Simulation summary

HSEsol gives the neutral La vacancy (V_La) (14-fold site) in La9In3C2 (P-3m1, trigonal) (supercell size: 28 atoms) a near-Fermi-level density of states (DOS, window half-width ≈ 0.4 eV) of 0.601 states/eV per atom.

GGA-PBEsol predicts that a P atom occupying a N lattice site (P_N) (4-fold site) in Ba5NbN4F2 (Amm2, orthorhombic) (1 out of 16) has a near-Fermi-level density of states (DOS, window half-width ≈ 0.4 eV) of 0.280 states/eV per atom.

rVV10 gives a P atom occupying a S lattice site (P_S) (site 1 of 6) in WVS3Se (P3m1, trigonal) (1 out of 18) a near-Fermi-level density of states (DOS, window half-width ≈ 0.4 eV) of 0.355 states/eV per atom, a spin polarization near E_F of -26.11 %, a total magnetic moment per cell of 5.13 μB and a highest spin magnetic moment among all atomic sites of 0.803 μB.

BEEF-vdW predicts that V4ZnC2S (P-6m2) has a near-Fermi-level density of states (DOS, window half-width ≈ 0.4 eV) of 0.654 states/eV per atom.